Computed values

With r²SCAN+rVV10, we obtain for the reaction EtI → I* + C2H5* (EtI = iodoethane) on non-crystalline Al2O3 with 7.2 surface OH groups per square nanometer (1.11 nm² supercell) (remark: one patch of a glass that a learned potential made; other bonds change too; the slab has a lower form) a Bader charge on the reacting Al atom in the transition state of 2.58 e, a Bader charge on the reacting O atom in the transition state of -1.28 e, a Bader charge on the reacting C atom in the transition state of 0.07 e and a Bader charge on the reacting I atom in the transition state of -0.57 e.